DFT results

When Bi4As2S3 in P-3m1 is calculated with HSE06+D3 (remark: without spin-orbit coupling), the calculated band gap is 0.00 eV.